Computed values

* ferroelectric orthorhombic hafnium oxide, carbon incorporated on the oxygen sublattice, O site type: 4 × Hf at mean 2.18 Å, spin polarization 0 μB at q = +4 and 1 μB at q = +3, metastable minimum used for q = +4: r2SCAN + one-dimensional multiphonon theory with HSE06 coupling (remark: it has rearranged away from the named sites; from an extrapolated curve; other routes probably dominate; such values missed their lab check badly, and real capture can be far faster) electron capture cross section by direct multiphonon emission at 300 K for the defect in charge state +4 8.8e-22 cm²